Calculated properties

r2SCAN+rVV10 predicts that a (110)-stacked superlattice of perovskite-structured BaTiO3 and BaZrO3 (fully relaxed P4mm cell, repeat of 1 + 1 cation layers) (remark: not checked against measurements) has an effective coordination number of Zr of 6, a Δr_max(Zr) from the ideal site of 0.05 Å, a mean Ti–X distance (X = bonded atom) of 1.935 Å, a minimum first-shell bond length R_min of Ti of 1.804 Å, an effective coordination number of Ti of 5 and a Δr_max(Ti) from the ideal site of 0.21 Å.

optB88-vdW//rev-vdW-DF2 gives the reaction Al(CH3CH(CH2)CH3)3* → Al(CH3CH(CH2)CH3)2* + CH3CH(CH2)CH3* on Al-terminated D023-ZrAl3(110) (remark: the same calculation in rev-vdW-DF2 missed its lab check; no saddle, as the path falls straight to the products; a reactant or product has no intact minimum) an apparent barrier along the proposed path, referenced to the gas-phase reactant of -1.57 eV.